Simulation summary

1. ScNbO4 (Pnc2), electrons: r2SCAN + SOC peak thermoelectric power factor per relaxation time at room temperature 18 ×10¹⁰ W/(m K² s), peak thermoelectric power factor per relaxation time at 600 K 32 ×10¹⁰ W/(m K² s), peak thermoelectric power factor per relaxation time at 900 K 33 ×10¹⁰ W/(m K² s)